SiBr on the Sc/Si-terminated ScSi(010) surface (c < a < b setting) was studied in optB88-vdW//rev-vdW-DF2 (remark: the same calculation in rev-vdW-DF2 missed its lab check; an adsorbate has partly split; some starts fell apart, so it may be short-lived), where its formation energy relative to SiH4(g), HBr(g) and H2(g) equals -2.28 eV. Within HSE06 ΔSCF on r²SCAN+rVV10 geometries, a surface F atom (bonded to Hf; 0.5 Å below the adsorbate-free surface's top heavy atom) beside intact adsorbed dicobalt hexacarbonyl tert-butylacetylene on HfO2(-111) (monoclinic, fluorinated, F coverage 18.3 nm⁻²) (surface coverage 0.76 nm⁻²) (remark: its lab check passed, but had no case like this; the surface is metastable, as it has a lower form; a bond of the surface opens; less sure, as electrons probably drifted into a level that the hole pulls down) is found to have a F 1s binding energy (referenced to the vacuum level of the adsorbate-free surface, calibrated to one measured line) of 691.08 eV. A Ga atom (bonded to 5 O; 2.33 Å from the defect) at an O vacancy with one H 4.3 Å away (charge +1; as H on metal; the missing O was bonded to 1 In and 2 Ga; the metals nearest to the vacant site are Ga at 1.9 Å, In at 2.0 Å, Ga at 2.3 Å, In at 2.9 Å and Ga at 3.5 Å) in amorphous In-Ga-O with In:Ga = 1:2 was studied in r²SCAN (remark: such values missed their lab check; a learned potential made the glass), where its ⁷¹Ga NMR quadrupolar coupling parameter C_Q equals 9.9 MHz and its quadrupole asymmetry parameter η equals 0.54. Within RPBE//r²SCAN+rVV10, the reaction O-AlEt2* + O3 → O-AlEt(OOOEt)* (oxidant's insertion; following O-H* + AlEt3 → O-AlEt2* + C2H6; the grafted Al is bonded to one O and one OH of the surface) on (0001)-oriented α-Al2O3 with a hydroxylated surface, 15.3 bridge-bonded OH per nm² (A = 1.37 nm² per surface cell) (remark: not checked against measurements; an electron probably moves on adsorption; the surface has already gained unpaired spins) is found to have an adsorption energy before reaction, E(adsorbed) − E(separated) of -0.71 eV.